DFT results

AuTe2Cl (Cmcm), r2SCAN structure, axes a < c < b by r2SCAN + spin-orbit coupling (remark: without dispersion, so weakly bound layers or chains may lie too far apart; its Fermi surface is small, so slight doping could change this greatly) → average Fermi velocity 4.88 ×10⁵ m/s